First-principles data

Within RPBE, fluorite CoSi₂ Σ3 (112)[1-10] symmetric tilt grain boundary with P replacing Co (0.96 solute atoms per nm²) (remark: not checked against measurements) is found to have a segregation energy at the most favourable site relative to the corresponding bulk CoSi₂ site, negative if bound of -0.51 eV.